With r2SCAN, we obtain for CrRhAs2 in Pmc21 a d_NN(Cr–As) of 2.45 Å and a d_NN(Rh–As) of 2.47 Å. With r2SCAN, we obtain for Ge3Mg2O8 in No. 12 an elastic constant C46 of -4.0 GPa. Calculations on Ba6PtIn2O in Fm-3m with r2SCAN yield a ΔE_f of -0.9 eV per atom. Calculations on C16H12Cl2CoN8 in P-1 with r2SCAN+rVV10 yield an elastic constant C11 of 26.7 GPa, an elastic constant C12 of 13.4 GPa, an elastic constant C13 of 12.7 GPa, an elastic constant C22 of 50.4 GPa, an elastic constant C23 of 8.3 GPa and an elastic constant C33 of 41.0 GPa. Calculations on C15 Ir2Sr with r2SCAN yield an electronic DOS at the Fermi energy of 0.63 per eV per atom. With r2SCAN+rVV10, we obtain for C18H13Br3N2O in P-1 a d_NN(C–H) of 1.08 Å, a d_NN(C–O) of 1.22 Å, a d_NN(C–N) of 1.27 Å, a first-neighbor distance r(C–C) of 1.33 Å and a d_NN(C–Br) of 1.95 Å. Calculations on Mo3PtB3 in Cmcm with r2SCAN yield an interband imaginary permittivity ε″ at 3 eV of 19 and an interband imaginary permittivity ε″ at 5 eV of 12. Calculations on Pt4Sc4Y5 in No. 87 with r2SCAN yield a product of resistivity and electron mean free path along the least favourable axis of 34.1 ×10⁻¹⁶ Ω m² and a degree of transport spin polarisation of 5 %. With r2SCAN+U, we obtain for Cl5CuU in No. 15 a ΔE_f of -1.6 eV per atom. With r2SCAN+U, we obtain for Cu9O48Ta16 in No. 69 a magnetization of 0.095 T and a spin polarization at the Fermi level of -100 %. With r2SCAN, we obtain for antiperovskite AlCCo3 a volume-normalised absorption cross-section of a small spherical particle in water over 400–700 nm of 18 μm²/μm³ and a volume-normalised absorption cross-section of a small spherical particle in water over 700–1350 nm of 5.5 μm²/μm³. Calculations on ScCu3Al2 in P63/mmc with r2SCAN yield an unscreened plasma frequency of 4.73 eV, a Fermi velocity v_F (rms) of 6.89 ×10⁵ m/s, an electrical resistivity times electron MFP of 15.4 ×10⁻¹⁶ Ω m², a minimum unscreened plasma frequency of 2.75 eV, a largest principal plasma frequency of 5.46 eV and a ρλ along the most favorable axis of 11.4 ×10⁻¹⁶ Ω m².